formula; symmetry; theory; result
Nb2VW; Fm-3m; DFT (r2SCAN); sizes of spin moments (with spin-orbit coupling, V) 1.41 μB
La3Ce2UN6; C2/m, #12; DFT (r2SCAN); "sizes of spin moments (with spin-orbit coupling, Ce) 0.57 μB; sizes of spin moments (with spin-orbit coupling, U) 0.61 μB"